Calculations on monoclinic Ru8CoRhNi6 intermetallic (Cm, No. 8) with DFT (r2SCAN) yield a formation energy from the elements of 0.18 eV atom⁻¹.